Compound  Space group  Case  Functional  Result
Ta3TiC2Sn2  P3m1  neutral Ta interstitial, 32-atom cell  PBEsol  density of states N(E) averaged over approximately EF ± 0.4 eV 0.528 states/eV per atom
Cu3SbTe4  I-42m  -  r2SCAN+SOC  density of states N(E) averaged over approximately EF ± 0.4 eV 0.337 states/eV per atom
211 MAX phase Ta2AlC  -  point defect Mn_Ta, 1/16 substitution  r²SCAN  density of states N(E) averaged over approximately EF ± 0.4 eV 0.303 states/eV per atom; spin polarization ratio near the Fermi energy 6.74 %; total spin magnetic moment of the cell 3.497 μ_B; largest local magnetic moment (spin contribution) 3.305 μ_B
Nb2Co3Sn  P63/mmc  -  r2SCAN+rVV10  density of states N(E) averaged over approximately EF ± 0.4 eV 1.244 states/eV per atom
HfTi4C5  R-3m  point defect v_Ti^0 (site 2 of 2), 40-atom host supercell  HSE06  density of states N(E) averaged over approximately EF ± 0.4 eV 0.199 states/eV per atom
Ti3MoRu2  P4/mmm  -  r²SCAN  density of states N(E) averaged over approximately EF ± 0.4 eV 0.655 states/eV per atom
CoSeS  P213  Te substituting for S, 1 in 8  GAM  density of states N(E) averaged over approximately EF ± 0.4 eV 0.783 states/eV per atom
Mg5Sc3  Cmmm  point defect Mn_Sc (14-fold site), 1/12 substitution  HSE06  density of states N(E) averaged over approximately EF ± 0.4 eV 0.594 states/eV per atom; spin polarization ratio near the Fermi energy 0.59 %; largest local magnetic moment (spin contribution) 4.640 μ_B
TiTaW4  Cmmm  -  PBEsol  density of states N(E) averaged over approximately EF ± 0.4 eV 0.696 states/eV per atom
TiRh3  Pm-3m  point defect Au_Rh, 1/24 substitution  vdW-DF-cx  density of states N(E) averaged over approximately EF ± 0.4 eV 0.866 states/eV per atom
B2 CoSi  -  point defect Nb_Co, 12.5% Nb doping  LDA  density of states N(E) averaged over approximately EF ± 0.4 eV 0.779 states/eV per atom
WAl5  P6_322  point defect Pb_W, 1/8 substitution  PBEsol  density of states N(E) averaged over approximately EF ± 0.4 eV 0.307 states/eV per atom